| Compound | Symmetry | Theory | Result |
|---|---|---|---|
| Be1 Br2 Se2 Zn2 | P-421m, no. 113 | a calculation of effective masses (r2SCAN on HSE06's structure, without spin-orbit coupling) | m*_DOS,e 0.69 m_e; hole DOS mass 4.69 m_e; average hole effective mass 1.03 m_e; smallest vertical gap to the next band up among states near the conduction band edge 0.62 eV; lightest principal electron mass 0.30 m_e; maximum directional electron effective mass 14.47 m_e |
| Hf3 O8 Pb1 | Immm, no. 71 | a calculation of effective masses (r2SCAN on HSE06's structure, without spin-orbit coupling) | m*_DOS,e 0.46 m_e; hole DOS mass 2.00 m_e; average hole effective mass 2.04 m_e; smallest vertical gap to the next band up among states near the conduction band edge 2.71 eV; lightest principal electron mass 0.35 m_e; maximum directional electron effective mass 0.81 m_e |
| monoclinic lanthanum nickel manganite | - | r2SCAN+U | m*_DOS,e 1.09 m_e; hole DOS mass 1.48 m_e; smallest vertical gap to the next band up among states near the conduction band edge 0.00 eV; lightest principal electron mass 1.09 m_e; maximum directional electron effective mass 1.62 m_e; splitting between the spin-up and spin-down conduction band minima 1.04 eV |
| cubic hafnium oxide | Fm-3m, no. 225 | r2SCAN | m*_DOS,e 1.88 m_e; hole DOS mass 2.80 m_e; smallest vertical gap to the next band up among states near the conduction band edge 1.55 eV; lightest principal electron mass 0.91 m_e; maximum directional electron effective mass 0.91 m_e; splitting between the spin-up and spin-down conduction band minima 0.00 eV |